Simulation summary

A Si dangling bond (backed by three Si, a model of the Pb1 centre) with added F near the interface of SiO₂ with incorporated nitrogen on Si(001) (0.6 Å from interface 2 on the Si side) was studied in HSE06 (remark: one site in one model; the site was built around H, so may be tight; a lower structure may be missing; not checked against measurements), where its binding energy ΔE_b at E_F − E_V(Si) = 0 (reference: F interstitial 8.7 Å into the Si, positive for a bound state) equals 2.56 eV, its E_bind w.r.t. interstitial F lying 8.7 Å into the Si (mid-gap Fermi energy in Si, positive for exothermic binding) equals 3.12 eV and its energy released on capture of an interstitial F atom from 8.7 Å inside the Si (E_C − E_F = 0 in Si) equals 2.85 eV.